DFT results

compound & space group & case & method & remark & result \\
\hline
HBr + Ga(OH)$_{2}$(OGa(OH)$_{2}$(H$_{2}$O))(H$_{2}$O) = GaBr(OH)$_{2}$(H$_{2}$O) + Ga(OH)$_{3}$(H$_{2}$O) (aqueous, left to right) & - & un-ionized molecules at 1 M in pure water, without explicit solvation & r²SCAN-D4/SMD//B3LYP-D4 & checked against only a few measurements & free energy of reaction ΔG$_{r}$ (T = 25 °C) -28.6 kJ/mol \\
amorphous oxide with a metal composition of In:Ga:Zn = 1:1:2 & - & Ga atom (bonded to 4 O; 3.05 Å from the defect) at an O vacancy (charge 0; the missing O was bonded to 2 In and 2 Zn; nearest metals Zn at 1.7 Å, In at 2.2 Å, In at 2.6 Å, Zn at 3.0 Å and Ga at 3.1 Å) & DFT-r2SCAN & such values missed their lab check; a learned potential made the glass & ⁷¹Ga C_Q 11.8 MHz; asymmetry parameter η of the electric field gradient tensor 0.57 \\
gas-phase EI fragmentation BH$_{2}$ + e⁻ → [BH]⁺ + H + 2e⁻ & - & - & ωB97M-V//ωB97X-D3(BJ) & not checked against measurements & thermochemical threshold E$_{th}$(0 K) 13.20 eV \\
the reaction MoO2(NH)Br* → MoO2(NH)* + Br* on Mo/N-terminated β-Mo2N(001) & - & - & r²SCAN+rVV10//rev-vdW-DF2 & this method puts whole depositions too far uphill; the program warned about an electronic state & reaction energy with each species adsorbed separately 0.01 eV \\
Mo in place of one Al atom in the top plane of the Al-terminated Al3Ta(110) surface & - & - & RPBE on rescaled rev-vdW-DF2 geometries & the same calculation in rev-vdW-DF2 missed its lab check on pure metals & substitution energy of Mo for Al relative to bulk Mo and bulk Al 1.95 eV; E$_{seg}$ (vs. equivalent site 5.3 Å deep, negative when this site is preferred) 0.44 eV \\
gas-phase dissociation Hf(NMe2)3(OiPr)⁺ → Hf(NMe2)3⁺ + OiPr & - & - & ωB97M-V//ωB97X-D3(BJ) & not checked against measurements & fragmentation energy at 0 K 3.67 eV \\
a free-standing (100) film of 3 cation layers cut from body-centred tetragonal (P42/mnm) AlN & - & indexed on a 5.3 × 5.3 × 3.1 Å cell, bare & PBEsol on r²SCAN+rVV10 geometries & not checked against measurements & specific surface energy (mean of both faces) 1.7 J/m^2; ΔE vs. bulk WZ (P63mc) 639.0 meV per cation; energy of the crystal that it was cut from relative to the bulk wurtzite (P63mc) phase 76.8 meV per cation; magnitude of the vacuum-level offset between the two faces 0.00 eV \\
a free-standing (001) film of 3 cation layers cut from brookite (Pbca) TiO2 & - & indexed on a 9.2 × 5.4 × 5.1 Å cell, bare & r²SCAN+rVV10 & not checked against measurements; it may have no barrier to the lower form; only metastable; the k-mesh can miss a band edge & ionization energy averaged over both surfaces 6.91 eV; mean of the top- and bottom-surface EAs 4.63 eV; theoretical band gap (counting any surface states) 2.3 eV \\
Al$_{2}$O$_{3}$ (amorphous) & - & one He atom, lowest-energy interstitial site of one cell, centre 2.5 Å from the nearest pristine host atom, shortest contact with the host He···O 2.53 Å & r²SCAN on r²SCAN+rVV10 geometries & not checked against measurements; a learned potential made the glass & dissolution energy (referenced to the free gas, negative if favorable) 0.21 eV \\
the third transition state in the aqueous cleavage of the Si-N bond of Si(OH)3-N(SiH3)2 (a cluster model of silicon nitride) by HF & - & 3 further explicit waters, etchant at 1 mol/L, associative path; at this point: Si-N breaks & ωB97M-V/SMD//B3LYP-D4 & - & Si(central)–N(leaving) Wiberg index 0.22; partial charge on the central Si from IAO population analysis 1.93 e; q$_{IAO}$(leaving N) -1.13 e \\
clean GaAs(110) surface & - & O atom (bonded to Mo, and to Ga of the surface; one of 2 alike) of intact adsorbed MoO2Cl2, 0.74 nm⁻² coverage & HSE06 ΔSCF on r²SCAN+rVV10 geometries & not checked against measurements; less sure, as electrons probably drifted into a level that the hole pulls down & E$_{B}$(O 1s) − E$_{B}$(O 1s, O bonded to Mo in MoO$_{2}$Cl$_{2}$ gas) -2.32 eV \\
N on O's site in amorphous In-Ga oxide (In:Ga = 1:1) & - & at an O site originally bonded to Ga at 1.84 Å, Ga at 1.84 Å, In at 2.18 Å & HSE06 (relaxed in HSE06) & a learned potential made the glass; not checked against measurements, and a related check on crystals missed; one site in one model; includes a lasting rearrangement of the glass & effective correlation energy U -0.04 eV \\
sinoite (Si$_{2}$N$_{2}$O) & - & substitutional B on the Si site, charge +1, spin 1, about C1 symmetry, nucleus: O with 2 Si at 1.61 to 1.65 Å, 2.68 Å from the atom with the most spin & r²SCAN on HSE06 geometries & - & ¹⁷O quadrupole coupling constant -5.00 MHz; atomic spin population (Voronoi partitioning) 0.029 electrons \\
TaF$_{5}$ adsorbed on a β-Si$_{3}$N$_{4}$(0001) surface terminated with 6.0 NH$_{2}$ nm⁻² and 6.0 NH nm⁻² & - & molecularly adsorbed at 0.67 per nm² & rev-vdW-DF2//r²SCAN+rVV10 & not checked against measurements; counts from the monomer, though the vapour can be largely dimers & adsorption energy (negative if bound) -1.66 eV \\
beta-Ga$_{2}$O$_{3}$ & C2/m & Ga-site vacancy complexed with substitutional Zr on the Ga site, lowest-energy structure on the migration pathway & DFT-HSE06 & depends on the cell's size; a rival form or path lies close; not checked against measurements & trace of the relaxation volume tensor for q = -2, E$_{F}$ at the VBM 9.8 Å3; charge-state -2 relaxation volume, Fermi level pinned to the conduction band edge -5.1 Å3 \\
heavily Mo-doped ZnO (P6₃mc) at a doping level of 8.8×10²⁰ cm⁻³ (2.08% of Zn replaced) & - & non-SOC calculation, ordered array of neutral impurities, host at its undoped r2SCAN lattice constants & DFT-r2SCAN & not checked against measurements & E$_{F}$ − E$_{C}$ (rigid-band approximation, undoped host at the same electron concentration) 1.471 eV; N(E$_{F}$) of the undoped host with rigid bands filled to the same electron concentration 2.6e+21 per eV per cm³ \\
reaction OH* → H* + O* on Co/Si-terminated CoSi(100) precovered with 15.4 Si per nm² & - & in-plane cell area 1.17 nm² & r²SCAN+rVV10//rev-vdW-DF2 & the same calculation in rev-vdW-DF2 missed its lab check on clean surfaces' barriers; the surface itself rearranges; the layer rearranges into a higher form than its reference, and a lower one may exist; the barrier may be too high, as the path starts above the reactants' lowest state; the slab's lower magnetic state isn't used & E$_{a}$,rev (from separately adsorbed products) 1.75 eV \\
amorphous oxide with a metal composition of In:Ga:Zn = 1:3:6 & - & Ga atom (neighbours O at 1.78, 1.90, 1.93 and 1.97 Å; nearest metal Ga at 2.84 Å; 2.37 Å from the defect) at an O vacancy (charge +2; the missing O was bonded to 1 Ga and 2 Zn; nearest metals Zn at 1.9 Å, Ga at 2.4 Å, Zn at 2.5 Å, Ga at 2.8 Å and Zn at 3.6 Å) & HSE06 on r²SCAN geometries & such values missed their lab check; a learned potential made the glass; the sign means little, as η is near 1 & ⁷¹Ga C_Q 30.8 MHz; asymmetry parameter η of the electric field gradient tensor 0.98 \\
O* on clean InAs(110) & - & adsorbate density 0.64 nm^-2 & r²SCAN+rVV10 & this method missed its lab check; a bond of the surface opens & adsorption energy (negative if bound) -4.09 eV; adsorption energy referenced to half a gas-phase O$_{2}$ molecule -1.26 eV \\
amorphous In-Ga-Zn oxide (In:Ga:Zn = 1:1:4) & - & O atom (bonded to 1 In and 3 Zn at 1.94 to 2.13 Å), defect-free, quenched sample 4 & r²SCAN with semicore states & such values missed their lab check; a learned potential made the glass & ¹⁷O quadrupolar coupling constant C_Q -3.25 MHz \\
gas-phase reaction MnCl → Mn + Cl & - & - & r²SCAN-D4//PBE0-D3(BJ) & - & bond dissociation enthalpy (BDE) at 298 K 399.7 kJ/mol \\
PhSH adsorbed on bare W(110) & - & molecularly adsorbed at 0.88 per nm² & r²SCAN+rVV10 & at best metastable, as a reacted form is lower in r2SCAN+rVV10 & net Bader charge of the adsorbate -1.49 e; adsorbate-induced work function change -1.05 eV \\
HfF$_{4}$(100) with a single HfF$_{4}$ unit added & - & reaction HfCl4* → HfCl4(g) at the added Hf atom (originally bonded to 6 F), surface area of 1.52 nm² per cell & HSE06-D3(BJ)//r²SCAN+rVV10 & not checked against measurements; a state may be metastable & desorption energy of the volatile etch product 1.41 eV \\
amorphous MoO3 with 4.1 OH per nm² (a model of molybdenum's native oxide) & - & tetrakis(dimethylamido)hafnium adsorbed on a full inhibitor layer of aniline (bound by aniline + OH* → C6H6N* + H2O; 2.7 per nm²), less one molecule per cell,, 1.46 nm² cell & transition-state theory on optB88-vdW//r²SCAN+rVV10 & not checked against measurements; one patch of a glass that a learned potential made; with estimated vibrations & Arrhenius activation energy of molecular desorption at 250 °C 1.81 eV; base-10 logarithm of the rate constant for desorption of the intact molecule in s⁻¹ at 150 °C -1.2; base-10 logarithm of the rate constant for desorption of the intact molecule in s⁻¹ at 250 °C 2.9; base-10 logarithm of the rate constant for desorption of the intact molecule in s⁻¹ at 350 °C 5.7 \\
individual Nb atom on the (110) surface of Mo & - & - & r²SCAN+rVV10 & - & d$_{min}$(adatom–Mo) at the saddle point of the lowest-energy hopping path 2.41 Å; elevation above the unadsorbed surface's outermost atom at the activated state of the easiest hop 1.92 Å; Bader charge at the transition state for the most favourable hop 0.36 e; magnitude of the adatom's Hirshfeld spin moment at the transition state of the lowest-barrier hop 0.00 μ_B \\
MeC(NMe)2* + CH$_{3}$CH$_{2}$OH* → MeC(NMe)(NHMe)* + CH$_{3}$CH$_{2}$O* on Ir(111) & - & HMe-amd: N,N'-dimethylacetamidine, Me-amd: N,N'-dimethylacetamidinate & harmonic transition-state theory on RPBE//rev-vdW-DF2 & - & log10 of the forward rate coefficient in s⁻¹ per surface site at 200 °C, for unit coverages of the reactants 3.1; log10 of the forward rate coefficient in s⁻¹ per surface site at 300 °C, for unit coverages of the reactants 4.6; log10 of the forward rate coefficient in s⁻¹ per surface site at 400 °C, for unit coverages of the reactants 5.6; 300 °C reverse rate constant per site at unit coverages, log10(k/s⁻¹) 13.1 \\
the aqueous cleavage of the Si-O bond of Si(CH3)2(OH)-OH (a cluster model of a low-k organosilicate) by HF2⁻ & - & 3 further explicit waters, etchant at 1 mol/L, associative path & r²SCAN-D4/SMD//B3LYP-D4 & this method missed its lab check & complexation free energy at 25 °C (reactant complex minus separated reactants) 9.0 kJ/mol; ΔG‡(TS1) vs. separated reactants (Si–F formation + H transfer, 25 °C) 62.4 kJ/mol; ΔG(INT) vs. separated reactants (adduct, 25 °C) 44.2 kJ/mol; ΔG of TS2 vs. separated reactants (Si–O cleavage, 25 °C) 46.3 kJ/mol; free energy of the product complex with respect to the isolated reactants at 25 °C 1.0 kJ/mol \\
magnesium and hafnium co-doped GaN, hexagonal BN-like polymorph with planarity enforced, 25% and 25% of cation sites respectively & - & fully relaxed, single Ga$_{24}$Mg$_{12}$Hf$_{12}$N$_{48}$ SQS & r²SCAN+rVV10 & not checked against measurements & energy relative to the wurtzite phase 115.2 meV per formula unit \\
CH$_{2}$NH(a) → CH$_{2}$(a) + NH(a) on the platinum (111) surface & - & - & rev-vdW-DF2 & this method missed its lab check & activation barrier relative to the adsorbed reactant 1.79 eV; TS energy vs. gas-phase reactant 0.23 eV \\
the gas-phase reaction Cr(CO)5(thf) → Cr(CO)5 + THF & - & thf: tetrahydrofuran & PBE0-D3(BJ) & this method missed its lab check & bond dissociation enthalpy (BDE) at 298 K 96.3 kJ/mol; entropy of reaction at 298 K and 1 bar 164 J/(mol K) \\
SiO$_{2}$ model cluster Si(OH)$_{3}$-OSiH$_{3}$ at the second intermediate of its silicon–oxygen bond cleavage by HF in aqueous medium & - & 4 further explicit waters, etchant at 1 mol/L, associative path; at this point: adduct & B3LYP-D4/C-PCM & - & d(Si–O) for the bond to the leaving group 1.888 Å; d(Si–F) of the new bond 1.691 Å; bond angle between the newly attached and departing groups 179 deg \\
breakup of the gaseous Re(OH)⁺ ion into a singly charged rhenium cation and neutral OH & - & - & ωB97M-V//ωB97X-D3(BJ) & not checked against measurements; unsure, as CCSD(T) disagrees; includes a large, rough spin-orbit shift & fragmentation energy at 0 K 3.57 eV \\